Computed values

formula; space group; case; method; remark; result
HfRb4Se4; I-42m; +2.25% biaxial strain parallel to (001); GLLB-SC; -; theoretical VBM–CBM gap 5.35 eV
PdTiGe; P-6m2; -; PBEsol; -; "density of electronic states g(E) within roughly 0.2 eV on either side of the Fermi level 0.584 states/eV per atom; VRH shear modulus G 65.53 GPa; E_Hill 173.5 GPa; elastic stiffness constant C11 291.4 GPa; elastic stiffness constant C12 169.5 GPa; elastic stiffness constant C13 92.66 GPa"
CoPSe; P21/c; at 3 gigapascals; PBEsol; -; theoretical VBM–CBM gap 0.00 eV
ScSmSi; I4/mmm; -; PBEsol; -; net magnetic moment μ 2.02 Bohr magnetons per atom
ordered CsCuCdSe1.5S0.5; Cm; under uniaxial strain of +0.75% in the [100] direction; PBEsol; -; "energy relative to the unstrained structure 0.108 meV atom⁻¹; stress along the uniaxial loading direction (positive for tension) 0.166 GPa"
ordered Cd0.25Hg0.75S0.625Te0.375; P3m1; -; PET-MAD-S 1.6 (machine-learned potential); -; "elastic stiffness constant C44 11.55 GPa; isotropic Poisson ratio (VRH) 0.359; polycrystalline longitudinal elastic wave velocity vl 3.066 km/s; speed of sound (shear waves, polycrystal) 1.437 km/s; elastic Debye temperature θD 156.3 K"
Pt2Ca3Sr2; C2/m; -; PBEsol; -; E_form -0.60 eV per atom
GaMg2N; R-3m; -; BEEF-vdW; -; volume 16.1 A^3/atom
C5H5ClIN; P21/m; -; HSE06+D3; -; theoretical VBM–CBM gap 3.07 eV
Ni2LaS4; I41/a; (110)-layered antiferromagnetic order; optB88-vdW; doubtful: it includes the strain energy of another functional's geometry; E − E(FM start) 13.75 meV per Ni atom
InFeRuV; F-43m; -; LAK; doubtful: a missing or small moment may come from starting with too little spin, or none; volume 14.6 A^3/atom
TeOCl4; I4/m; on the lattice of WOCl4; r²SCAN+rVV10; -; theoretical VBM–CBM gap 1.17 eV